crystal; space group; case; functional; remark; result
Mg2PN3; Cmc21; Mn substituting for Mg, 1 in 16; r²SCAN; -; "net spin moment of the cell 5 μB; largest spin moment on one atom 4.132 μB"
SrO6Cl2; Fdd2; S substitutional on Cl (S_Cl), 1/8 substitution; mBEEF; -; "net spin moment of the cell 1 μB; largest spin moment on one atom 0.238 μB"
BeCN2; I-42d; Ge substitutional on N (Ge_N), 1/24 substitution; r²SCAN; -; "net spin moment of the cell 1 μB; largest spin moment on one atom 0.081 μB"
AlPS3Se; P1; Br substitutional on S (Br_S) (site 2 of 3), 1/18 substitution; GGA-PBEsol; -; "net spin moment of the cell 1 μB; largest spin moment on one atom 0.215 μB"
Sc7NiBr12; R-3; neutral Sc vacancy (next to 5 Br and 1 Ni), 40-atom cell; PBEsol0; -; "net spin moment of the cell 1 μB; largest spin moment on one atom 0.672 μB"
MgSc6SnN8; P-42m; Nb substituting for Sn, 1 in 4; r2SCAN+D3(BJ)-ATM; doubtful; "net spin moment of the cell 0.406 μB; largest spin moment on one atom 0.033 μB"
ilmenite-type CuVO3; R-3; Ir substituting for Cu, 1 in 8; DD-RSH-CAM; -; "net spin moment of the cell 2 μB; largest spin moment on one atom 0.897 μB"
3R-InAgO2; -; Hg substitutional on In (Hg_In), 1/7 substitution; AM05; doubtful; net spin moment of the cell 0.982 μB
ScYLa2O6; Pm; neutral La vacancy defect (Vac_La) (site 2 of 2), 30-atom supercell; GGA-PBEsol; -; "net spin moment of the cell 1 μB; largest spin moment on one atom 0.469 μB"
ReCs2FBr5; I4mm; neutral Br vacancy defect (Vac_Br) (site 1 of 2), 36-atom supercell; GGA-PBEsol; "not the ground state; doubtful: the moment doesn't fit the electron count, so bands are partly filled on this k-mesh"; "net spin moment of the cell 12.29 μB; largest spin moment on one atom 1.789 μB"
Sr2HFCl2; P-4m2; S substituting for Cl, 1 in 16; r2SCAN+D3(BJ)-ATM; -; "net spin moment of the cell 1 μB; largest spin moment on one atom 0.670 μB"
ordered Sn0.1Si0.9; I-4; neutral Sn vacancy defect (Vac_Sn), 40-atom supercell; GGA-PBEsol; doubtful: the moment doesn't fit the electron count, so bands are partly filled on this k-mesh; "net spin moment of the cell 1.749 μB; largest spin moment on one atom 0.106 μB"
BaPbI; -; neutral Pb vacancy in a sheet, 24-atom cell; SOGGA; doubtful; "net spin moment of the cell 0.499 μB; largest spin moment on one atom 0.017 μB"
Sr2ZrSnO6; C2/m; neutral Sr vacancy, 30-atom cell; GGA-PBEsol; -; "net spin moment of the cell 1.978 μB; largest spin moment on one atom 0.173 μB"
chalcopyrite ZnSiN2; -; Cu substitutional on Zn (Cu_Zn), 1/10 substitution; PBEsol+SOC; -; "net spin moment of the cell 0.997 μB; largest spin moment on one atom 0.456 μB; largest orbital moment on one atom, in size 0.098 μB"
MnGeO3; Cmcm; neutral Ge-on-Mn antisite, 30-atom cell; r2SCAN-L; not the ground state; "net spin moment of the cell 25 μB; largest spin moment on one atom 4.531 μB"
GaAl3Sb4; P3m1; neutral Sb vacancy (site 1 of 4), 32-atom cell; LDA; doubtful: the moment doesn't fit the electron count, so bands are partly filled on this k-mesh; "net spin moment of the cell 0.663 μB; largest spin moment on one atom 0.104 μB"
TlAt; Fm-3m; neutral Tl-on-At antisite (Tl_At), 32-atom supercell; GGA-PBEsol; doubtful: the moment doesn't fit the electron count, so bands are partly filled on this k-mesh; "net spin moment of the cell 1 μB; largest spin moment on one atom 0.263 μB"
2H-CuAlO2; P63/mmc; As substituting for O, 1 in 16; GGA-PBEsol; -; "net spin moment of the cell 1 μB; largest spin moment on one atom 0.171 μB"
SnCd2O4; C2/m; neutral Cd vacancy defect (Vac_Cd), 28-atom supercell; r²SCAN; -; "net spin moment of the cell 2 μB; largest spin moment on one atom 0.497 μB"
Nb2TiZnO8; P2; neutral Nb vacancy defect (Vac_Nb) (4-fold site), 24-atom supercell; OFR2; -; "net spin moment of the cell 5 μB; largest spin moment on one atom 0.856 μB"
Mg5ZnO6; P-4m2; N substituting for O (site 1 of 3), 1 in 12; GGA-PBEsol; -; "net spin moment of the cell 0.999 μB; largest spin moment on one atom 0.448 μB"
AuFrCl3; I4/mmm; Zn substitutional on Au (Zn_Au) (4-fold site), 1/8 substitution; r2SCAN+rVV10; doubtful; "net spin moment of the cell 0.500 μB; largest spin moment on one atom 0.095 μB"
ZnGaInO4; R3m; Li substitutional on In (Li_In), 1/4 substitution; GGA-PBEsol; -; net spin moment of the cell 2 μB